DFT results

We ran DFT (r2SCAN) on a Zn atom (bonded to 5 O; 3.81 Å from the defect) at an O vacancy (charge 0; the missing O was bonded to 2 In, 1 Ga and 1 Zn; nearest metals Ga at 1.4 Å, In at 2.0 Å, Zn at 2.5 Å, In at 2.7 Å and Zn at 3.2 Å) in amorphous form of InGaZnO4 (remark: such values missed their lab check; a learned potential made the glass) and found that its zinc-67 quadrupolar coupling C_Q is 40.3 MHz and its ηQ is 0.61.

We ran LAK on r²SCAN geometries on a Zn atom (bonded to 4 O at 1.93 to 2.22 Å) in amorphous In-Ga-Zn oxide (In:Ga:Zn = 1:3:6) (defect-free, quenched sample 4) (remark: such values missed their lab check; a learned potential made the glass) and found that its zinc-67 quadrupolar coupling C_Q is 37.4 MHz.

We ran HSE06 on r²SCAN geometries on a Zn atom (bonded to 4 O; to 5 O without the defect; 1.99 Å from the defect) at an O vacancy holding two H (charge +2; as one H on metal and a hydroxyl; the missing O was bonded to 2 In, 1 Ga and 1 Zn; nearest metals Zn at 2.0 Å, Ga at 2.1 Å, In at 2.5 Å, In at 2.9 Å and Ga at 3.2 Å) in amorphous In-Ga-Zn oxide (In:Ga:Zn = 1:2:1) (remark: such values missed their lab check; a learned potential made the glass) and found that its zinc-67 quadrupolar coupling C_Q is -14.9 MHz.

When a Zn atom (bonded to 3 O and 2 H; to 4 O without the defect; 1.91 Å from the defect) at an O vacancy holding two H (charge 0; as two H on metals; the missing O was bonded to 1 In, 1 Ga and 2 Zn; nearest metals In at 1.9 Å, Zn at 2.4 Å, Zn at 2.4 Å, Ga at 2.7 Å and Zn at 3.4 Å) in amorphous In-Ga-Zn oxide (In:Ga:Zn = 1:1:2) is calculated with LAK on r²SCAN geometries (remark: such values missed their lab check; a learned potential made the glass; includes a lasting rearrangement of the glass), the zinc-67 quadrupolar coupling C_Q is -28.5 MHz.